Calculated properties

Ca2AlNbO6 [P21/c] | r2SCAN+rVV10 | K_0: 193 GPa
LN-type ZnSnO3, Si at an interstitial site (Si_i) | the study of a defect (r2SCAN, against HSE06's band edges) | E_form (mid-gap Fermi level, growth conditions favoring the defect): -0.68 eV | midgap interstitial formation energy E_form relative to the elemental phase: -4.37 eV
NiTi4V7O28 [R3] | HSEsol | volume: 15.5 A^3/atom
ThB12 [Fm-3m], (110) surface | DFT (r2SCAN) | work function Φ: 3.48 eV
LiWO3 [R3c] | r2SCAN+rVV10 | K_0: 149 GPa
SrCaPb [Pnma], (101) surface | DFT (r2SCAN) | surface energy σ: 0.66 J/m2
MgB7 [Imma], Fe at an interstitial site (Fe_i) | the study of a defect (r2SCAN, against HSE06's band edges) | E_form (mid-gap Fermi level, growth conditions favoring the defect): 2.44 eV | midgap interstitial formation energy E_form relative to the elemental phase: 2.02 eV
Ti2V2C3 [C2/m] | DFT (r2SCAN) | calculated bandgap: 0.00 eV
Li3Cu4CoO8 [C2/m] | DFT (r2SCAN) | volume: 8.9 A^3/atom
AuAsTe [C2/m], (201) surface | r2SCAN+rVV10 | surface energy σ: 0.37 J/m2
Cs4AuCl3 [P4/mmm] | r2SCAN+rVV10 | E_f: -1.83 eV/atom
Ti4NiC2 [I4/mmm], (110) surface, slab: large | DFT (r2SCAN) | ΔE_H* (r2SCAN): -0.802 eV